1. CaY₂InS (P4/mmm, No. 123): WC lowest optical phonon frequency at Γ (imaginary shown as negative) 52.74 1/cm
2. Ni₂ZnSb (Fm3̄m, No. 225): r²SCAN lowest optical phonon frequency at Γ (imaginary shown as negative) 117.0 1/cm